α-cristobalite SiO2(101) with 4.9 single silanols per nm², etch step (*O)3Si(OCH3) + HF(g) + H2O(g) → (*O)2SiF(OCH3) + *OH + H2O(g) (HF breaking the Si-O back bond, with H2O as the proton's relay), 1.63 nm² cell
functional: HSE06-D3(BJ)//r²SCAN+rVV10 with a CCSD(T) cluster correction
remark: not checked against measurements; a better way to the gas may need less; the product is barely a minimum
desorption energy of the gas-phase product: 0.49 eV

Si(100)-(2×1), OH + H on every dimer, non-alternating (all OH on the same side of the dimer row), reaction O-H* + GaMe3 → O-GaMe2* + CH4 (first ligand exchange), surface cell area 1.18 nm²
functional: r²SCAN+rVV10
remark: not checked against measurements; includes a rearrangement after desorption
desorption energy of the gaseous product: -0.12 eV

GaN(10-10), with one F on each top Ga and one H on each top N, etch step *GaF + *N + HF(g) + H2O(g) → *GaF-F + *N-H + H2O(g) (HF splitting its H-F bond over GaF and N, with H2O as the proton's relay), surface unit cell of 0.99 nm²
functional: HSE06-D3(BJ)//r²SCAN+rVV10
remark: not checked against measurements; includes a rearrangement after desorption
product desorption energy: -0.77 eV

β-Si3N4(0001) surface with 6.0 NH2/nm² and 6.0 NH/nm², reaction N-H* + MoCl5 → N-MoCl4* + HCl (first ligand exchange), surface cell area 1.50 nm²
functional: HSE06-D3(BJ)//r²SCAN+rVV10
remark: not checked against measurements; includes a rearrangement after desorption; other bonds change too
desorption energy of the gaseous product: -0.87 eV